OH-terminated amorphous SiO2 (4.1 OH nm⁻²), tricarbonyl(trimethylenemethane)ruthenium adsorbed, 1.45 nm² slab cell, gas phase at 10 Pa by transition-state theory on optB88-vdW//r2SCAN+rVV10 (remark: not checked against measurements; one patch of a glass that a learned potential made; the reference surface relaxed to a lower form; the slab has a lower form) => log10(θ) at adsorption-desorption equilibrium for the intact molecule, 250 °C, reactions ignored -4.3
hydrogen-passivated (2×1) reconstruction of the silicon (001) surface, outside the reaction site, reaction Cl* + H* → HCl(g) (recombinative desorption) with one atom from each of two neighbouring top atoms that aren't dimerised (SiH-Cl and SiH-H), lateral cell area of 2.36 nm² by r2SCAN+rVV10 (remark: this method missed its lab check on barriers; a lower path may exist) => E_a 2.11 eV, reverse activation energy from the adsorbed products 1.30 eV
Hf (#194), interstitial O (O_i) diffusion, direction of maximum diffusivity, only weakly anisotropic, in 1 bar H2O + 1 bar H2, extrapolated from the dilute limit ignoring compound formation by RPBE + harmonic transition-state theory on rescaled r2SCAN geometries and vibrations (remark: the same calculation in r2SCAN missed its lab check on diffusivities; beyond the dilute limit, so only a formal value) => common logarithm of the permeability coefficient in atoms per metre per second at 100 °C 32.9, common logarithm of the permeability coefficient in atoms per metre per second at 400 °C 27.3, common logarithm of the permeability coefficient in atoms per metre per second at 800 °C 24.9
amorphous Al2O3 with 7.2 OH per nm², reaction O-H* + Ru(EtCp)2 → O-Ru(EtCp)* + EtCpH (Ru(EtCp)2 = bis(ethylcyclopentadienyl)ruthenium) at a full inhibitor layer of acetylacetone (enol) (bound by Hacac + OH* → C5H7O2* + H2O; 3.6 per nm²), less one molecule per cell,, 1.11 nm² cell by r2SCAN+rVV10 (remark: not checked against measurements; an unconfirmed saddle; one patch of a glass that a learned potential made; the slab has a lower form) => transition-state energy referenced to the reactants at infinite separation 2.12 eV, ΔE‡ (from the adsorbed state) 2.88 eV, transition-state energy difference between the inhibited and uninhibited surfaces (inhibited − uninhibited, each at its best site) 1.25 eV
PH3 adsorbed on the clean β-Si3N4(0001) surface, associative (non-dissociative) adsorption at 0.67 nm⁻² by ωB97M-V//r2SCAN+rVV10 (remark: not checked against measurements; the surface is metastable, as it has a lower form; at best metastable, as a reacted form is lower in r2SCAN+rVV10) => electronic adsorption energy ΔE_ads, exothermic negative -1.79 eV
the fcc Rh(111) / 7 atomic planes of bcc W(110) / fcc Rh(111) junction, listed from the bottom up, matched at 6:5:6 surface cells, strained by up to 2.6%, each crystal's close-packed rows turned from the last one's by 19° then 19°, the two leads twinned by DFT-r2SCAN (remark: an idealized interface) => interlayer distance between the lower Rh and W 2.24 Å, shortest Rh–W bond length between the bottom Rh and the W film 2.44 Å
a-InGaZnO4 at a low density of 4.75 g/cm³, In atom (bonded to 5 O; 2.76 Å from the defect) at interstitial H (charge -1; as a hydroxyl; nearest metals Zn at 2.3 Å, Ga at 2.3 Å, In at 2.6 Å, In at 2.8 Å and In at 2.8 Å) by HSE06 on r2SCAN geometries (remark: such values missed their lab check, which had only other elements; a learned potential made the glass; it may ionize in a larger cell; metals trap two of the electrons, and in HSE06 such forms are almost never as stable as charge +1; includes a lasting rearrangement of the glass) => nuclear quadrupole interaction constant C_Q(¹¹⁵In) 234 MHz
the reaction AlClF2* → AlClF* + F* on Al-terminated Al3Ta(110) by harmonic transition-state theory on rev-vdW-DF2 (remark: this method missed its lab check on barriers) => 200 °C forward rate constant, log10(k/s⁻¹) 5.1, 300 °C forward rate constant, log10(k/s⁻¹) 6.6, 400 °C forward rate constant, log10(k/s⁻¹) 7.6, base-10 logarithm of the per-site reverse rate constant in s⁻¹ at 300 °C and unit coverages 13.0, log10 of the fraction of gas-phase collisions with the surface that lead to reaction at 300 °C 0.0
diamond (C), O-O pair (O_C–O_C), charge +2, atom: O with 3 C at 1.53 Å, part of the defect by r2SCAN ΔSCF (remark: such values missed their lab check) => O 1s core-level binding energy shift relative to interstitial O in charge state 0 3.97 eV, O 1s initial-state CLS vs. O_i (q = 0) 5.20 eV, final-state component of the O 1s CLS (vs. O_i with q = 0) -1.23 eV
wet chemical oxidation of the In-P bond in InP (cluster model InCl2(H2O)-PH2) by aqueous H2O2, 3 more waters included explicitly, 1 mol dm⁻³ etchant, oxidation proceeds stepwise by PBE0-D3(BJ)/SMD//B3LYP-D4 (remark: this method missed its lab check; includes the metal's uptake of water; the metal may hold too few waters) => ΔG of the reactant complex vs. separated reactants (25 °C) 8.0 kJ mol⁻¹, Gibbs energy at 25 °C of the hydrogen-transfer transition state TS1 with respect to the infinitely separated reactants 76.2 kJ mol⁻¹, Gibbs energy of the first intermediate relative to the separated reactants (with the bond whole and no new group other than water on the metal, 25 °C) 43.3 kJ/mol, free energy of the In–O bond-forming/H-transfer transition state TS2 at 25 °C relative to the reactants at infinite separation 86.2 kJ mol⁻¹, G(INT2) − G(separated reactants) at 25 °C (bond intact, new non-aqua ligand on the metal) 38.4 kJ mol⁻¹, Gibbs energy of the third transition state relative to the separated reactants (P-O forms, In-P breaks and O-O breaks, 25 °C) 104.7 kJ/mol
pristine RuAl (110) facet, surface Al atom (bonded to 6 Ru and 2 Al, and to F of the adsorbate; level with the adsorbate-free surface's top heavy atom; one of 2 alike) beside reacted F2 (split into 2 × F (on Al and Ru)), coverage 1.00 × 10¹⁴ cm⁻² by PBEsol ΔSCF on r2SCAN+rVV10 geometries (remark: its lab check passed, but had no case like this; its calibration, in a metal, may not carry over; other products may be lower) => Al 2p3/2 core-electron binding energy (CEBE) from E_F on a scale anchored to one measured line 72.33 eV
clean AlAs(110), gain peak (mostly the antisymmetric C-H stretch of CH3 bonded to C; the highest in wavenumber of 3 such) in the infrared difference spectrum (after less before, reacting groups only, field normal to the surface, 20 cm-1 line width) of the step AsH2C(CH3)3(g) → AsHC(CH3)3* + H* (at two bonded surface atoms (bare Al and bare As)), A_cell = 1.4 nm² by r2SCAN+rVV10 (remark: the product may have lower forms) => harmonic frequency 3081 cm^-1